[DFT-HSE06] InAlPAs (space group P3m1), -1.5% uniaxial strain along [1-100] (remark: doubtful): average electron effective mass = 0.13 m_0
[DFT (LDA)] CuGa2PS2 (space group I-4m2), +1.5% uniaxial strain along [001]: average electron effective mass = 0.10 m_0
[DFT-r2SCAN] Pb₃ZrTiSnO₉ (space group Cm), -0.5% biaxial strain in the (010) plane (remark: doubtful): average electron effective mass = 1.83 m_0
[DFT (LDA)] ZrSi₄C₅ (space group P3m1): average electron effective mass = 0.68 m_0